Computed values

1. magnesium aluminum oxide spinel, substitutional Li on the Mg site, at the defect's most favorable μ limit: r2SCAN with HSE06 band edges (remark: further charges may be stable) formation energy with Fermi level at valence band top (charge 0) 1.69 eV, formation energy with Fermi level at valence band top (charge -1) 3.56 eV